{"compound": "Cs2AuBr", "space_group": "R-3m", "method": "r2SCAN", "average electron effective mass [mₑ]": 0.44}
{"compound": "SbSBr", "space_group": "#12", "system": "at 4 GPa", "method": "HSE06+D3", "lattice parameter along the a axis [angstrom]": 11.41, "cell length b [angstrom]": 3.840, "c lattice constant [angstrom]": 8.074, "density [g cm⁻³]": 5.428, "average nearest-neighbor distance ⟨dNN⟩ [angstrom]": 2.620, "minimum first-shell distance around S [angstrom]": 2.468, "experiment": "SbSBr (Pnma) at ambient pressure: density = 4.94 g/cm³ (298 K, X-ray)"}